{"compound": "Si₃C", "space_group": "P1̄", "method": "r2SCAN", "a-axis lattice constant [Å]": 3.421, "cell length b [Å]": 6.049, "c [Å]": 6.151}
{"compound": "Pt2SSe3", "space_group": "Pm", "system": "Cr substituting for Pt (next to 2 S and 4 Se), 1 in 8", "method": "rev-vdW-DF2", "a-axis lattice constant [Å]": 5.015, "cell length b [Å]": 3.713, "c [Å]": 6.426, "average of the 6 shortest interatomic distances from the doping site [Å]": 2.475, "change in cell volume per atom [%]": -0.208}